Simulation summary

With RPBE//rev-vdW-DF2, we obtain for Ti(NH3)Br* → TiBr* + NH3* on N/Ti-terminated TiN(100) an energy barrier for the surface reaction from the adsorbed initial state of 0.60 eV.
With optB88-vdW//rev-vdW-DF2, we obtain for the elementary step SiCl4* → SiCl3* + Cl* on the Si termination of C54-TiSi2(111) at 8.8 nm⁻² Si precoverage (simulation cell of 1.36 nm² in the surface plane) (remark: the same calculation in rev-vdW-DF2 missed its lab check on clean surfaces' barriers; DFT didn't follow the whole path) an energy barrier for the surface reaction from the adsorbed initial state of 0.64 eV, a reverse reaction barrier with respect to separately adsorbed products of 1.22 eV and a saddle-point energy with respect to the gaseous reactant of 0.14 eV.
Calculations on scission of SiClF3* into SiClF2* and F* on the (011) face of PtSi terminated by Si (axes b < a < c) with RPBE//rev-vdW-DF2 (remark: the reactant is unbound in this method, so this means little) yield an energy barrier for the surface reaction from the adsorbed initial state of 1.06 eV.
With RPBE//rev-vdW-DF2, we obtain for the reaction CO2* → CO* + O* on Mo(321) an energy barrier for the surface reaction from the adsorbed initial state of 0.45 eV and a saddle-point energy with respect to the gaseous reactant of -0.63 eV.
Calculations on the dissociation of adsorbed CHCHCCHO into adsorbed CHCHCCO and H on Ru(10-15) with optB88-vdW//rev-vdW-DF2 (remark: the same calculation in rev-vdW-DF2 missed its lab check) yield an energy barrier for the surface reaction from the adsorbed initial state of 0.82 eV.
Calculations on scission of surface-bound AlH(CH3)Cl into surface-bound AlHCl and CH3 on the Al termination of θ-CuAl2(001) with rev-vdW-DF2 (remark: this method missed its lab check) yield an energy barrier for the surface reaction from the adsorbed initial state of 0.57 eV and a saddle-point energy with respect to the gaseous reactant of -1.18 eV.
With rev-vdW-DF2, we obtain for the reaction Ta((CH3)3CNH)(NH3)* → Ta((CH3)3CNH2)(NH2)* on N-terminated ε-TaN(10-11) (remark: this method missed its lab check) an energy barrier for the surface reaction from the adsorbed initial state of 1.04 eV.
With RPBE//rev-vdW-DF2, we obtain for the reaction RhCl* → Rh* + Cl* on Si-terminated MnP-type RhSi(011) (axes b < a < c) an energy barrier for the surface reaction from the adsorbed initial state of 0.24 eV.
Calculations on the dissociation of adsorbed HCOOH into adsorbed COOH and H on Rh(111) with rev-vdW-DF2 (remark: this method missed its lab check; the saddle is mainly another motion than the bond's breaking) yield an energy barrier for the surface reaction from the adsorbed initial state of 0.46 eV and a saddle-point energy with respect to the gaseous reactant of -0.28 eV.
With r²SCAN+rVV10//rev-vdW-DF2, we obtain for the elementary step CH3CHCH2* → CH2CHCH2* + H* at the Al/Ni-terminated (110) surface of NiAl (remark: the same calculation in rev-vdW-DF2 missed its lab check) an energy barrier for the surface reaction from the adsorbed initial state of 1.09 eV and a saddle-point energy with respect to the gaseous reactant of 0.54 eV.
Calculations on the reaction Ir(CH2CHCHCH2)(Cp)* → Ir(Cp)* + CH2CHCHCH2* on Ir(111) with rev-vdW-DF2 (remark: this method missed its lab check; only an estimate, as no saddle converged) yield an energy barrier for the surface reaction from the adsorbed initial state of 0.51 eV and a saddle-point energy with respect to the gaseous reactant of -0.51 eV.
With optB88-vdW//rev-vdW-DF2, we obtain for Mo(NH)(OH)* → Mo(OH)* + NH* on the Mo/N-terminated β-Mo2N(001) surface (remark: the same calculation in rev-vdW-DF2 missed its lab check) an energy barrier for the surface reaction from the adsorbed initial state of 1.42 eV.
With optB88-vdW//rev-vdW-DF2, we obtain for the reaction SiH2OCH3* → CH3O* + SiH2* on Si-terminated ZrSi2(021) (axes c < a < b) (remark: the same calculation in rev-vdW-DF2 missed its lab check) an energy barrier for the surface reaction from the adsorbed initial state of 0.81 eV.
Calculations on the reaction SiCl2CH3* → CH3* + SiCl2* on Co(0001) with r²SCAN+rVV10//rev-vdW-DF2 (remark: the same calculation in rev-vdW-DF2 missed its lab check) yield an energy barrier for the surface reaction from the adsorbed initial state of 0.88 eV.
Calculations on loss of one F atom from adsorbed SiFI2 to the surface, forming SiI2* and F*, on Si-terminated NiSi2(111) with optB88-vdW//rev-vdW-DF2 (remark: the same calculation in rev-vdW-DF2 missed its lab check; a reactant or product has no intact minimum) yield an energy barrier for the surface reaction from the adsorbed initial state of 1.04 eV.
Calculations on the loss of one N(CH3)2 ligand from Al(N(CH3)2)2(Me-amd)* to give Al(N(CH3)2)(Me-amd)* + N(CH3)2* on IrAl(110) (Al/Ir-terminated) (Me-amd: N,N'-dimethylacetamidinate) with optB88-vdW//rev-vdW-DF2 (remark: the same calculation in rev-vdW-DF2 missed its lab check) yield an energy barrier for the surface reaction from the adsorbed initial state of 1.02 eV and a saddle-point energy with respect to the gaseous reactant of -2.00 eV.
With RPBE//rev-vdW-DF2, we obtain for the reaction Ru(dmbd)(CO)2* → Ru(CO)2* + dmbd* on Al-terminated RuAl(100) (dmbd: 2,3-dimethylbutadiene) (remark: the saddle is mainly another motion than the bond's breaking) an energy barrier for the surface reaction from the adsorbed initial state of 0.75 eV.
With r²SCAN+rVV10//rev-vdW-DF2, we obtain for the reaction WI2* → WI* + I* on Si-terminated tetragonal WSi2(112) (remark: the same calculation in rev-vdW-DF2 missed its lab check) an energy barrier for the surface reaction from the adsorbed initial state of 0.38 eV.
Calculations on the surface reaction Mo(OH)Cl4(ad) → MoCl4(ad) + OH(ad) on Si-terminated MoSi2(10-11) (hexagonal phase) with RPBE//rev-vdW-DF2 (remark: the surface itself rearranges) yield an energy barrier for the surface reaction from the adsorbed initial state of 0.63 eV.
With r²SCAN+rVV10//rev-vdW-DF2, we obtain for the surface reaction Ti(C2H4)Cl3_ads → TiCl3_ads + C2H4_ads on Al3Ti(110), Al termination (remark: the same calculation in rev-vdW-DF2 missed its lab check) an energy barrier for the surface reaction from the adsorbed initial state of 0.70 eV.
Calculations on the reaction CoCp2* → Co(cyclo[CCHCHCHCH])(Cp)* + H* on Al/Co-terminated CoAl(110) with r²SCAN+rVV10//rev-vdW-DF2 (remark: the same calculation in rev-vdW-DF2 missed its lab check; the program warned about an electronic state; the slab's lower magnetic state isn't used) yield an energy barrier for the surface reaction from the adsorbed initial state of 0.14 eV.
With r²SCAN+rVV10//rev-vdW-DF2, we obtain for the dissociation of cyclo[CH2CH2CHCHCH]* into CpH* and H* on the Ni(111) surface (remark: the same calculation in rev-vdW-DF2 missed its lab check) an energy barrier for the surface reaction from the adsorbed initial state of 0.39 eV.
With optB88-vdW//rev-vdW-DF2, we obtain for the cyclo[CH(SiH3)CHCHCHCH](a) → Cp(a) + SiH3(a) step on a Mo3Si(110) slab with Si termination (remark: the same calculation in rev-vdW-DF2 missed its lab check) an energy barrier for the surface reaction from the adsorbed initial state of 0.37 eV and a saddle-point energy with respect to the gaseous reactant of -1.48 eV.
With rev-vdW-DF2, we obtain for SiH3OC(CH3)(CHC(CH3)(O))(ads) → SiH2OC(CH3)(CHC(CH3)(O))(ads) + H(ads) on CoSi(100) (Co/Si-terminated) (remark: this method missed its lab check; a lower, chelated state may have been missed; it probably has a faster way to split) an energy barrier for the surface reaction from the adsorbed initial state of 0.18 eV.
With rev-vdW-DF2, we obtain for the reaction SiHOCH(CH2N(CH3)2)(CH3)* → dmap* + SiH* on Ni-terminated δ-Ni2Si(100) (axes b < a < c) (dmap: 1-dimethylamino-2-propoxide) (remark: this method missed its lab check) an energy barrier for the surface reaction from the adsorbed initial state of 0.90 eV.
Calculations on cyclo[CH2CH2CH2CH2CH2]* → cyclo[CH2CH2CH2CH2CH]* + H* on Al/Sc-terminated Al3Sc(111) with r²SCAN+rVV10//rev-vdW-DF2 (remark: the same calculation in rev-vdW-DF2 missed its lab check) yield an energy barrier for the surface reaction from the adsorbed initial state of 1.17 eV and a saddle-point energy with respect to the gaseous reactant of 0.68 eV.
Calculations on the reaction Ir(CH3C(O)CHC(CH2)O)(acac)* → Ir(acac)* + CH3C(O)CHC(CH2)O* on Si-terminated IrSi(011) (axes b < a < c) (acac: acetylacetonate) with optB88-vdW//rev-vdW-DF2 (remark: the same calculation in rev-vdW-DF2 missed its lab check; the barrier may be too low, as DFT didn't follow the whole path; the barrier may be far too high, as the path may not begin at the reactant's lowest pose) yield an energy barrier for the surface reaction from the adsorbed initial state of 0.87 eV.
With rev-vdW-DF2, we obtain for the reaction Si2* → 2 Si* on Al-terminated γ-TiAl(110) (remark: this method missed its lab check; the saddle has no imaginary mode on a rigid slab) an energy barrier for the surface reaction from the adsorbed initial state of 0.53 eV.
With optB88-vdW//rev-vdW-DF2, we obtain for the dissociation of adsorbed HCOOH into adsorbed HCOO and H on Cu(111) (remark: the same calculation in rev-vdW-DF2 missed its lab check) an energy barrier for the surface reaction from the adsorbed initial state of 0.63 eV and a saddle-point energy with respect to the gaseous reactant of 0.16 eV.
Calculations on the reaction CpH* → (Cp)* + H* on Ni/Si-terminated NiSi(010) (axes b < a < c) with RPBE//rev-vdW-DF2 yield an energy barrier for the surface reaction from the adsorbed initial state of 0.93 eV and a saddle-point energy with respect to the gaseous reactant of -0.12 eV.
Calculations on the dissociation of adsorbed CH3C(CH)CH3 into adsorbed CH3C(C)CH3 and H on W(110) with r²SCAN+rVV10//rev-vdW-DF2 (remark: the same calculation in rev-vdW-DF2 missed its lab check) yield an energy barrier for the surface reaction from the adsorbed initial state of 0.36 eV.